When O replacing N (ON) in β-Si₃N₄ (3-fold Si-coordinated N site, mean distance 1.73 Å, total magnetic moment 0 μB for q = +1 and 1 μB for q = 0) is calculated with r2SCAN meta-GGA (remark: one charge is never the lowest (negative U); this method missed its lab check), the transition level above valence band (+1/0) is 3.44 eV and the transition level below conduction band (+1/0) is 1.55 eV.
When complex of one indium vacancy and 3 hydrogen atoms near the a-Al₂O₃/a-In₃GaZn₂O₈ interface (z = 2.3 Å into amorphous In₃GaZn₂O₈, with z = 0 at interface 1) is calculated with r2SCAN meta-GGA (remark: one site in one model; this method missed its lab check), the O-H bond length (charge state 0) is 0.997 Å, the harmonic O-H stretch wavenumber (charge state 0) is 2983 cm-1, the anharmonic O-H stretch wavenumber (charge state 0) is 2511 cm-1, the harmonic O-D stretch wavenumber (charge state 0) is 2172 cm-1 and the anharmonic O-D stretch wavenumber (charge state 0) is 1929 cm-1.
We ran DFT (PBEsol) on the band of the bend of CH bonded to two C and Hf (mixed with the C-C stretch of CH bonded to two C and Hf; the 3rd highest in wavenumber of 5 such; 2 modes per cell) at the reacting site after the step O-H* + Hf(MeCp)2Me(OMe) → O-Hf(MeCp)2(OMe)* + CH4 on α-cristobalite SiO2(101) with 4.9 single silanols per nm² (1.6 nm² cell) (remark: not checked against measurements; the product may have lower forms) and found that its infrared intensity (per cell, field normal to the surface) is 15 km/mol.
We ran r2SCAN+rVV10 on the reaction Si-C + HF → Si-F + H-C of one molecule with one Si-C bond in organosilicate glass (SiCOH) with CH2 as a quarter of its bridges (modelled as Si32C16O48H32) (at one 1.86 Å bond picked as typical, with the attacked Si bonded to 2 O and 2 C, and the leaving C to 2 H and 2 Si at angles of 108°, 110° and 118° to the bond, at the transition state) (remark: the glass is a bond-switching model) and found that its Bader charge of the attacked Si is 3.05 e, its Bader charge of the leaving C is -1.29 e, its Bader charge of the molecule's F is -0.80 e and its Bader charge of the transferred H is 0.41 e.
We ran HSE06-D3//r2SCAN+rVV10 on H₂S on bare TiO₂ anatase (001) (molecularly adsorbed at 0.78 per nm²) (remark: not checked against measurements; the real surface's reconstruction is left out; at best metastable, as a reacted form is lower in r2SCAN+rVV10; a bond of the surface opens) and found that its adsorption energy (negative if bound) is -1.04 eV.
We ran a mean-field microkinetic model on optB88-vdW//rev-vdW-DF2 (worse than guessing on published processes) on thermal ALD of TiAl on Al-terminated γ-TiAl(110) from Ti(N(CH3)2)2Cl2, then Al(CH3CH(CH2)CH3)3 (doses: 10 Pa for 2 s then 100 Pa for 10 s, with 5 s purges) (remark: this model missed its lab check; growth from the precursor alone may be false; the model has no sink for the precursor's carbon, so any that stays limits growth; saturation is unsure, as dense layers rebuild the surface; no growth of TiAl, with solid AlN favoured; that may be false, as this functional puts deposition too far uphill; the co-reactant alone keeps depositing its own metal; not yet steady) and found that its net Al growth per cycle (400 °C) is 0.30 atoms/nm² and its net Ti growth per cycle (400 °C) is 0.00 atoms/nm².
We ran HSE06 ΔSCF on r2SCAN+rVV10 geometries on a Hf atom (in Cl3Hf; bonded to 3 Cl, and to 2 O of the surface) of the adsorbed product of the step O-H* + HfCl4 → O-HfCl3* + HCl on GaAs(110), with one OH on each top Ga and one H on each top As (coverage 0.74 per nm²) (remark: not checked against measurements; the surface is metastable, as it has a lower form; the product may have lower forms; less sure for a transition metal in a compound) and found that its core-level Hf 4f7/2 binding-energy shift (relative to Hf bonded to 4 Cl in gaseous HfCl4) is -2.90 eV.
When gaseous NsBu2⁺ (singlet, rearranged, cation of: di-sec-butylaminyl radical) is calculated with ωB97X-D3(BJ), the zero-point energy is 6.908 eV.